We ran r²SCAN on Hf1 O2 (No. 14) (shear along [-100] on (011) with the remaining stresses relaxed, baddeleyite cell with a < b < c and β = 100°) and found that its τ$_{true}$ at shear strain γ = 1.4% is 1.56 GPa, its τ$_{true}$ at shear strain γ = 3.5% is 3.97 GPa, its τ$_{true}$ at shear strain γ = 7% is 7.99 GPa, its τ$_{true}$ at shear strain γ = 10.5% is 11.9 GPa, its τ$_{true}$ at shear strain γ = 14% is 15.5 GPa and its τ$_{true}$ at shear strain γ = 15.8% is 16.9 GPa. We ran r²SCAN on an O atom (bonded to 1 In, 1 Ga and 2 Zn; 3.00 Å from the defect) at interstitial H (charge -1; as H on metal; nearest metals Ga at 1.5 Å, Ga at 2.5 Å, Ga at 2.6 Å, Zn at 3.2 Å and Ga at 3.4 Å) in low-density a-InGaZnO$_{4}$ (ρ = 5.53 g/cm³) (remark: not checked against measurements; a learned potential made the glass; usually not the lowest form at this charge; includes a lasting rearrangement of the glass; without the cell's charged background, about 0.2 eV higher per unit of positive charge; with the core hole its sign may differ) and found that its initial-state ΔBE(O 1s) vs. the O mean in the defect-free film is -0.15 eV and its defect-induced initial-state shift in the O 1s binding energy of the same atom is 0.16 eV.